| compound | system | functional | remark | total energy minus the combined energy of 0.5 BaTiO3 and 0.5 BaSnO3, each in the perovskite structure [meV per formula unit] |
|---|---|---|---|---|
| (111) BaTiO3/BaSnO3 perovskite SL | alternating 2 and 2 cation planes, zero stress | HSE06 on r²SCAN+rVV10 geometries | not checked against measurements | 26.8 |